Simulation summary

Crystal & Case & Method & Remark & Result \\
\hline
otherwise H-covered 4H-SiC(000-1) with bilayer steps & reaction SiH2Cl2(g) → SiH2Cl* + Cl* (dissociative adsorption; SiH2Cl goes to the C atom and Cl to the Si atom) at an atom of a step's edge and a top atom bonded to it (bare Si and bare C), 2.62 nm² cell & HSE06-D3(BJ)//r2SCAN+rVV10 & not checked against measurements & E$_{ads}$ before reaction (negative = bound) -0.68 eV; reaction energy relative to the separated reactants -3.65 eV \\
α-cristobalite SiO$_{2}$(101) surface with 4.9 single silanol groups/nm² & reaction O-SiH3* + NH2 → O-SiH2* + NH3 (hydrogen abstraction by a radical; following O-H* + SiH3(NiPr2) → O-SiH3* + HNiPr2; the grafted Si is bonded to one O of the surface), 1.63 nm² cell & HSE06-D3(BJ)//r2SCAN+rVV10 with a ωB97M-V cluster correction & not checked against measurements; no other adsorption site was searched & adsorption energy E$_{ads}$ of the reactant (negative = exothermic) -0.47 eV \\
H-terminated Si(100)-(2×1), one H per dimer atom & etch step (*Ge)2(*GeH)SiH + H2O2(g) → (*Ge)(*GeH)SiH(OH) + *Ge(OH) (H2O2 breaking the Si-Ge back bond; Ge in place of three of the site's Si neighbours), 1.18 nm² cell & HSE06-D3(BJ)//r2SCAN+rVV10 & not checked against measurements & E$_{ads}$ before reaction (negative = bound) -0.26 eV; reaction energy from the separated reactants to the product -3.55 eV \\
(100)-(2×1) Si$_{0.5}$Ge$_{0.5}$ with one H on each dimer atom & etch step H2O2(g) → H2O (near the surface, with no covalent bond to it) + O (on the site's own Si and its neighbour Ge), with the surface's Si-Ge (the named bond) parted (the first reaction of H2O2 near the Si-Ge dimer bond of (*Ge)(*GeH)(*Si)SiH), at a site where one Si atom starts bonded to H at 1.49, Si at 2.36, Ge at 2.40, Ge at 2.45 Å, 1.22 nm² cell & HSE06-D3(BJ)//r2SCAN+rVV10 & not checked against measurements; one random arrangement of the alloy & E$_{ads}$ before reaction (negative = bound) -0.22 eV; reaction energy from the separated reactants to the product -4.62 eV \\